[r2SCAN+rVV10] one CH₄ molecule on free-standing nanoporous monolayer h-BN (one six-atom ring removed, 6 rim atoms each terminated by one H) (remark: r2SCAN+rVV10 missed its lab check on the few such cases measured): permeation TS energy (gas-phase reference) = 1.94 eV, adsorption energy (in its physisorption well on the way out, negative if bound) = -0.133 eV, adsorption energy (in its physisorption well on the way in, negative if bound) = -0.130 eV, barrier to pass through the sheet from its deepest physisorption well = 2.07 eV
[HSE06-D3(BJ) on r2SCAN+rVV10 geometries] one H2 molecule on free-standing graphene with a six-atom hole (one ring) (remark: r2SCAN+rVV10 missed its lab check on the few such cases measured; one such state, which may not be the lowest): energy relative to the free gas (dissociated and chemisorbed) = -5.47 eV